* cubic Au₄PdCa (F-43m): GGA-PBEsol lowest optical phonon frequency at Γ (imaginary shown as negative) 33.05 cm^-1
* monoclinic ordered Sn₀.₂₅Ge₀.₇₅O₂ (C2/m): GGA-PBEsol lowest optical phonon frequency at Γ (imaginary shown as negative) 133.8 cm^-1, average κL at 300 K 21.84 W/m·K, directionally averaged lattice thermal conductivity at 300 K without isotope scattering 22.64 W/m·K
* Na2Rh (Fm-3m), at 1 GPa: CHGNet 0.3.0 (machine-learned potential) lowest optical phonon frequency at Γ (imaginary shown as negative) 163.8 cm^-1
* rhombohedral MgSr₂N₆C₆O₆ (R-3): GGA-PBEsol lowest optical phonon frequency at Γ (imaginary shown as negative) 105.5 cm^-1, relative permittivity εr (electronic contribution, averaged over directions) 3.468, direction-averaged n(0) 1.862, birefringence n∥ − n⊥ relative to the optic axis -0.327
* monoclinic ZnMg₃S₃Te (Pm): r²SCAN lowest optical phonon frequency at Γ (imaginary shown as negative) 61.49 cm^-1
* tetragonal LiBSe₂ (I-42d): GGA-PBEsol lowest optical phonon frequency at Γ (imaginary shown as negative) 86.06 cm^-1, relative permittivity εr (electronic contribution, averaged over directions) 6.391, direction-averaged n(0) 2.528, birefringence n∥ − n⊥ relative to the optic axis 0.009
* RhTeS2 (C2/m), +1.6% biaxial strain in the (001) plane: HSE lowest optical phonon frequency at Γ (imaginary shown as negative) 23.48 cm^-1
* tetragonal Al₂Ru (I4/mmm): vdW-DF2 lowest optical phonon frequency at Γ (imaginary shown as negative) 225.9 cm^-1